Crystal	Symmetry	Case	Theory	Maximum long-time d-shell magnetic moment in the paramagnetic phase [Bohr magnetons]	Instantaneous d-shell moment (maximum over sites) [Bohr magnetons]
Sr2FeIr4Ge3	P-4m2	at the lattice parameters of Ca2FeIr4Ge3	PBEsol+DMFT	2.472	2.712